Calculated properties

| crystal | symmetry | case | method | remark | result |
|---|---|---|---|---|---|
| the reaction Ru(cymene)(tmm)* → Ru(CH2C(CH)CH2)(cymene)* + H* on Ru(0001) precovered with 7.5 NH per nm² | - | 1.59 nm² cell, cymene: p-cymene, tmm: trimethylenemethane | harmonic transition-state theory on RPBE//rev-vdW-DF2 | the layer has a lower arrangement that the search missed; may be too fast, as any rise to the separated fragments isn't counted; the reactant is unbound in this method, so this means little | decadic logarithm of the forward rate coefficient in s⁻¹ at 200 °C -2.7; decadic logarithm of the forward rate coefficient in s⁻¹ at 300 °C 0.0; decadic logarithm of the forward rate coefficient in s⁻¹ at 400 °C 1.9 |
| amorphous InGaZnO_x (In/Ga/Zn molar ratio 3/2/1) | - | Ga atom (bonded to 4 O; 3.55 Å from the defect) at interstitial H (charge +1; as a hydroxyl; nearest metals Ga at 2.3 Å, Zn at 2.5 Å, Ga at 2.7 Å, In at 2.7 Å and Ga at 3.0 Å) | r2SCAN meta-GGA | such values missed their lab check; a learned potential made the glass | ⁷¹Ga quadrupole coupling constant (C_Q) 20.6 MHz; EFG asymmetry parameter η 0.59 |
| oxidation of the Si–H bond in the silicon cluster model SiH(SiH3)(OH)–H by aqueous H2O2 | - | 1 M etchant, +3 explicit H2O, multi-step oxidation | LC-ωPBE-D3(BJ)/SMD//B3LYP-D4 | this method missed its lab check; the change with temperature is unreliable | log10(k_Eyring/s⁻¹) per bond at 80 °C with 1 mol/L etchant -9.5 |
| amorphous InGaZnO_x (In/Ga/Zn molar ratio 10/1/1) | - | O atom (bonded to 2 In and 1 Zn; 3.19 Å from the defect) at an O vacancy (charge +2; the missing O was bonded to 2 In and 1 Zn; nearest metals Zn at 2.2 Å, In at 2.3 Å, In at 2.9 Å, Ga at 3.0 Å and In at 3.6 Å) | HSE06 on r2SCAN geometries | such values missed their lab check; a learned potential made the glass | ¹⁷O quadrupole coupling C_Q (eQV_zz/h) 5.87 MHz |
| La on Si's site near the interface of SiO2 on the polar faces of 4H-SiC | - | 0.9 Å into the 4H-SiC from interface 2, the C face, (000-1), of 4H-SiC against SiO2, at a site bonded to 4 C | HSE06 hybrid DFT | one site in one model; a metastable level; includes a wider rearrangement of the stack; not converged with the cell's size; its depth differs with its charge | (-2/-3) charge transition level above the VBM of 4H-SiC 1.20 eV; -2/-3 ionization level below the CBM of 4H-SiC 1.94 eV; ε(-2/-3) − E_VBM, a-SiO2 3.56 eV; (-2/-3) charge transition level below the CBM of amorphous SiO2 3.92 eV |
| the reaction Si3H8* → SiH3SiHSiH3* + H* on Si-terminated IrSi(011) (axes b < a < c) precovered with 2.5 CH2CHCH2 per nm² | - | 1.57 nm² cell | RPBE//rev-vdW-DF2 | it may split as it lands; the layer rearranges into a higher form than its reference, and a lower one may exist; the reactant is unbound in this method, so this means little | transition-state energy relative to the adsorbed reactant 1.67 eV |
| Si–Ge bond oxidation in Si(OH)F2-GeH3 (SiGe cluster model) by aqueous H2O2 | - | 1 M etchant, +3 explicit H2O, multi-step oxidation | B3LYP-D4/C-PCM | this method missed its lab check; ωB97M-V's barriers for Ge and SiGe are far above those from measured etch rates | Gibbs energy change at 25 °C on going from the structure at the foot of the ωB97M-V barrier to the one at its top 56.1 kJ/mol |
| the reaction SiHCl3* → SiCl3* + H* on Ru/Si-terminated CsCl-type RuSi(110) precovered with 14.4 Si per nm² | - | 0.97 nm² cell | rev-vdW-DF2 | this method missed its lab check on clean surfaces' barriers; the clean surface's value is doubtful; it binds differently on the clean surface | change in transition-state energy from the clean surface, with both energies relative to the gas 0.72 eV |
| CHCHCCH(O)CH2CH2CCH on Rh(100) | - | - | r2SCAN+rVV10//rev-vdW-DF2 | the same calculation in rev-vdW-DF2 missed its lab check | formation energy relative to CH4(g), H2O(g) and H2(g) 6.74 eV |
| Mo | Im-3m | Cu-Cl pair (Cu on Mo's site and Cl on Mo's site), 108-site supercell, 2.98 Å apart, on lattice sites 2.73 Å apart, sharing no host neighbours | r2SCAN meta-GGA | this method missed its lab check on indium's pairs in Cu and Ag | binding energy (positive for attraction) 0.162 eV |
| a-HfO2 terminated by OH at an areal density of 6.7 nm⁻² | - | band of the O-H stretch of hydrogen-bonded OH bonded to two Hf (the higher in wavenumber of 2 such; one mode per cell) at the reacting site after the step O-H* + O-HfCl3* → (O)2HfCl2* + HCl (earlier: HfCl4 binds at O-H and loses Cl as HCl), 1.2 nm² per periodic cell | rev-vdW-DF2 | not checked against measurements; one small patch, and a learned potential made the glass; the product may have lower forms | IR intensity per cell with the field normal to the surface 29 km/mol |
| amorphous In-Zn oxide (In:Zn = 2:1) | - | In atom (bonded to 5 O; 3.49 Å from the defect) at interstitial H (charge -1; as a hydroxyl; nearest metals Zn at 2.5 Å, Zn at 2.6 Å, Zn at 2.6 Å, In at 2.7 Å and In at 2.8 Å) | HSE06 on r2SCAN geometries | such values missed their lab check, which had only other elements; a learned potential made the glass; it may ionize in a larger cell; metals trap two of the electrons, and in HSE06 such forms are almost never as stable as charge +1 | ¹¹⁵In NQCC (C_Q) -207 MHz |
| substitutional Ge on the Ni site in amorphous Ni50Ta50 | - | site average | r2SCAN meta-GGA | not checked against measurements; a learned potential made the glass; only 2 sites gave a value | energy of substitution with Ge and Ni chemical potentials taken from the bulk elements -0.14 eV |
| 4H-SiC | - | phosphorus incorporated on the silicon sublattice adjacent to vanadium incorporated on the silicon sublattice, 4H polytype, charge 0, spin 1, on the quasi-cubic site of Si and the quasi-cubic site of Si, about C1 symmetry, nucleus: Si with 4 C at 1.84 to 1.90 Å, 3.09 Å from the atom with the most spin, mean of 2 alike | HSE06 hybrid DFT | the isotropic part lacks core polarization | smallest-magnitude principal value of the ²⁹Si hyperfine tensor -15.3 MHz; median-magnitude eigenvalue of A(²⁹Si) -15.6 MHz; ²⁹Si HF tensor principal value Aii (largest in magnitude) -18.3 MHz |
| amorphous InGaZnO_x (In/Ga/Zn molar ratio 1/1/4) | - | In atom (neighbours O at 2.06, 2.08, 2.16, 2.22 and 2.27 Å; nearest metal Zn at 2.98 Å), quenched sample no. 6, free of defects | r2SCAN meta-GGA | not checked against measurements; a learned potential made the glass | ΔEB(In 1s, initial state) with respect to the pristine-film In average -0.08 eV |
| antipolar orthorhombic ZrO2 (space group Pbca) in which yttrium and germanium substitute for 12.5% and 6.25% of the cations, respectively, and 3.12% of the oxygen sites are left empty to compensate | - | fully relaxed Zr26Y4Ge2O62 supercell, one special quasi-random structure | DFT-LDA | not checked against measurements; the polar phase is strongly distorted | relative energy with respect to the ferroelectric Pca2_1 phase 2.5 meV per formula unit |